Calculated properties

- 2H-WSe2 [P63/mmc], +3% uniaxial strain along [11-20], other dimensions held: CHGNet 0.3.0+D3(BJ) (machine-learned potential) strain energy per atom 8.239 meV/atom, uniaxial stress (+ tensile, − compressive) 4.170 GPa
- TaNbV2O10 [Pm], +3.38% [010]/[100] shear strain: SevenNet-0 (machine-learned potential) strain energy per atom 1.892 meV/atom, stress in shear 1.372 GPa
- 2H-silicon carbide [P63mc], under uniaxial strain of -1.5% in the [0001] direction: Tersoff (force field) strain energy per atom 4.027 meV/atom, uniaxial stress (+ tensile, − compressive) -8.589 GPa
- PtCo3Si4 [Amm2], +2.25% [100]/[001] shear strain: MACE-MPA-0 (machine-learned potential) strain energy per atom 1.637 meV/atom, stress in shear 1.942 GPa
- tetradymite-type Bi2Se2Te, under uniaxial strain of -0.8% in the [11-20] direction: LDA strain energy per atom 0.354 meV/atom, uniaxial stress (+ tensile, − compressive) -0.494 GPa
- Bi2Sb2Se3Te3 [Cm], +3.38% [001]/[010] shear strain: PBE+D4 strain energy per atom 3.167 meV/atom, stress in shear 0.976 GPa
- SnGeSiN4 [P21/m], biaxially strained by -2% in the (001) plane: LDA strain energy per atom 9.820 meV/atom, average in-plane stress (tensile positive) -6.092 GPa
- Mn6ZnGeC2 [P4/mmm], +6.75% shear strain between [100] and [001]: PET-OMat-S (machine-learned potential) strain energy per atom 8.681 meV/atom, stress in shear 3.694 GPa
- marcasite-type ruthenium diantimonide, biaxially strained by -1% in the (001) plane: PBEsol strain energy per atom 4.656 meV/atom, average in-plane stress (tensile positive) -3.563 GPa
- Ge9Si [I-4m2], +3.6% shear strain between [001] and [100]: PET-MAD-S 1.6 (machine-learned potential) strain energy per atom 4.223 meV/atom, stress in shear 1.685 GPa
- ordered Ge1.5Si1.5N4 [P3], biaxially strained by +2% in the (11-20) plane: PET-OMAD-S (machine-learned potential) strain energy per atom 10.71 meV/atom, average in-plane stress (tensile positive) 7.357 GPa
- Cd6Hg2MgZnTe10 [Pm], +2% biaxial strain in the (001) plane, other dimensions held: PET-MAD-S 1.6 (machine-learned potential) strain energy per atom 7.310 meV/atom, average in-plane stress (tensile positive) 1.625 GPa
- ordered Cd0.25Mg0.75O [Cm], +5.4% [010]/[001] shear strain: MACE-MPA-0 (machine-learned potential) strain energy per atom 3.934 meV/atom, stress in shear 1.797 GPa
- MoSSe [P63mc], biaxially strained by +2.4% in the (0001) plane: GFN1-xTB (tight binding) (remark: doubtful: it relaxed to a cell whose proportions differ from the given one's by over 8%) strain energy per atom 11.12 meV/atom, average in-plane stress (tensile positive) 3.762 GPa
- manganese gallium nitride (Mn3GaN) [Pm-3m], +1.6% biaxial strain parallel to (001), zero out-of-plane strain: PET-OMat-S (machine-learned potential) strain energy per atom 4.694 meV/atom, average in-plane stress (tensile positive) 3.986 GPa
- Li5NCl2 [R-3m], +0.75% uniaxial strain along [1-100]: PET-MAD-S 1.6 (machine-learned potential) strain energy per atom 0.191 meV/atom, uniaxial stress (+ tensile, − compressive) 0.595 GPa